Computed values

amorphous HfO2 with 6.7 OH per nm², after adsorbing 3.3 HCl per nm², removal of one surface atom as H2O(g), 1.20 nm² cell | rev-vdW-DF2//r2SCAN+rVV10 (remark: not checked against measurements; a rebuilt layer, which a real surface needn't reach; an upper bound; one patch of a glass that a learned potential made) | removal energy (at the easiest site found, with any ligands taken from the surface) 0.88 eV